First-principles data

Q: What does HSE06 hybrid DFT give for Mg3SnSi2O8 [#12] (ε_biax = -1% in the (100) plane)?
A: The a-axis length is 11.95 Å, the b is 5.768 Å, the lattice parameter c is 4.902 Å, the crystallographic density Dx is 3.708 g/cc, the average nearest-neighbor distance ⟨dNN⟩ is 1.773 Å and the minimum distance from O to its nearest neighbors is 1.621 Å.

Q: What does DD-r2SCANH give for C5H9NO3S [#1] (at a pressure of 4.5 GPa)?
A: The computed electronic band gap is 7.05 eV.

Q: What does PET-OMat-S (machine-learned potential) give for CoNiV2Sb4 [#149] (remark: doubtful: it relaxed to a cell whose proportions differ from the given one's by over 8%)?
A: The polycrystalline transverse sound velocity is 2.569 km s⁻¹ and the θD from elastic constants is 323.7 K.

Q: What does vdW-DF-C09 give for Sr2SiO4 [#139]?
A: The C13 is 87.17 GPa, the C33 is 263.3 GPa, the C44 is 73.83 GPa, the ν_VRH is 0.243, the polycrystalline longitudinal sound velocity is 6.972 km s⁻¹ and the polycrystalline transverse sound velocity is 4.063 km s⁻¹.

Task: estimate the rev-vdW-DF2 result for MgAl2GeO6 [P-3m1].
Answer: atomic volume 10.7 Å³/atom

Task: estimate the r2SCAN meta-GGA result for RuPt4NiGe4 [#38].
Answer: formation enthalpy -0.34 eV atom⁻¹

Task: estimate the MACE-MPA-0 (machine-learned potential) result for BaNiGe2 [#166].
Answer: Hill-averaged shear modulus GH 31.61 GPa, modulus of elasticity (Hill average) 80.99 GPa, C11 120.6 GPa, C12 41.91 GPa, C13 35.30 GPa and C33 94.38 GPa

Q: What does r2SCAN meta-GGA give for UAsSe [#129]?
A: The formation enthalpy is -1.34 eV atom⁻¹.

Task: estimate the PET-OMAD-S (machine-learned potential) result for TaMo3 [#71] (uniaxially strained by +2% along [001]).
Answer: atomic volume 15.9 Å³/atom

Q: What does r2SCAN meta-GGA give for ThRhAs [#215]?
A: The formation enthalpy is -0.54 eV atom⁻¹.

Q: What does GGA-PBEsol give for BaTa4S6 [#123]?
A: The B0 is 115 GPa.

Q: What does HSE06@PBE give for NaSbO3 [#63] (uniaxially strained by -2% along [010])?
A: The computed Eg^dir is 2.674 eV.
In experiments on unstrained NaSbO3 (ilmenite, R-3), the band gap is 3.6 eV.